Calculated properties

According to LDA, neutral silver on the aluminum site (site 1 of 3) in AgCu4Al3 (space group No. 51) (32-atom simulation cell, with respect to the elemental phases) (remark: doubtful: it includes the strain energy of another functional's geometry) has a formation energy of 0.50 eV. According to r²SCAN+rVV10, a free-standing 2D crystal of HfSn2S4Se2 (space group No. 12) (2-layer slab) has an electron affinity of 5.56 eV. At the optB86b-vdW level, cadmium replacing aluminum in In3GaAl2N6 (space group No. 5) (sublattice concentration 1/8) (remark: doubtful: it includes the strain energy of another functional's geometry) shows a substitution energy of 5.39 eV. According to HSE06, neutral interstitial yttrium in Y3Zr3TaN8 (space group No. 166) (60-atom simulation cell, with respect to the elemental phases) (remark: doubtful: it includes the strain energy of another functional's geometry) has a formation energy of -3.25 eV. At the r²SCAN level, the Ti2SnN(11-20) surface (space group No. 160) (slab thickness = 9.2 Å) shows a work function of 3.67 eV. According to r²SCAN, the Sc3PtZn3Si2(10-10) surface (space group No. 189) (slab thickness = 5.6 Å) has a surface energy of 1.66 J/m2. At the r²SCAN level, a (10-10) film of TaPd3 (about 14 Å thick ({10-10} on the underlying hexagonal axes)) shows a work function of 4.75 eV. At the r²SCAN level, the Rb3Li2I5(010) surface (space group No. 71) (slab thickness = 9.1 Å) shows an ionization energy of 5.49 eV. At the PBEsol level, the ScPt2Zn(11-20) surface (space group No. 194) (slab thickness = 10.6 Å) shows a density of states within about 0.2 eV of the Fermi level of 0.476 states/eV per atom. At the PET-OMAD-S (machine-learned potential) level, Ba2Au3 (space group No. 63) shows a bulk modulus of 39 GPa. According to PBEsol, Au2GaSb (space group No. 122) has a lattice constant a of 4.507 Å, a lattice constant c of 16.75 Å, a density of 11.43 g/cm³, a mean distance to the nearest neighbour of 2.600 Å and a shortest distance between two atoms of 2.565 Å. At the LDA level, germanium replacing aluminum in Ga2AlBAs4 (space group No. 111) (sublattice concentration 1/8) shows a computed widest gap near the Fermi level of 0.539 eV and a computed gap between filled and empty levels of 0.000 eV.